Calculated properties

Calculations on β-RbCrCl3 (110) (film 12.0 angstroms in thickness) with PET-OMat-S (machine-learned potential) (remark: not the ground state) yield a surface energy σ of 0.05 J m-2. Calculations on MgSc3Zn (#63) with DFT (PBEsol) yield a wavenumber of the lowest-lying optical phonon at the Brillouin zone centre (negative if imaginary) of 94.66 cm⁻¹. With rVV10, we obtain for the point defect Pb(Se) (site 1 of 2) in ε-indium(II) selenide (sublattice concentration 1/16) a theoretical energy gap between occupied and unoccupied states of 0.000 eV. Calculations on the (100) surface of AuTlS2 (P4/mbm) (3.7 Å film) with HISS+SOC (remark: doubtful: it includes the strain energy of another functional's geometry) yield a surface energy σ of 0.17 J m-2.